1. IrPCl2 (P3m1): r²SCAN shifted to the HSE06 gap with spin–orbit coupling direct absorption edge (α = 1 μm⁻¹) 3.40 eV, calculated optical absorption onset relative to Eg 0.25 eV, direct absorption edge (α = 10 μm⁻¹) 3.58 eV, direct contribution to the absorption coefficient at 589 nm 0.00 per μm, η_max of an ideal 0.5 μm thick solar cell (direct transitions only) 1.5 %